{"compound": "4H-Ge(0001) slab", "system": "20.0 Å film, hydrogen-capped", "method": "DFT (r2SCAN)", "surface energy γ relative to the bulk crystal and gas-phase H2 [J/m2]": 0.288}
{"compound": "zinc-blende SiGe(110) slab", "system": "4.0 Å film, hydrogen-capped", "method": "DFT (LDA)", "remark": "doubtful: it includes the strain energy of another functional's geometry", "surface energy γ relative to the bulk crystal and gas-phase H2 [J/m2]": 0.052}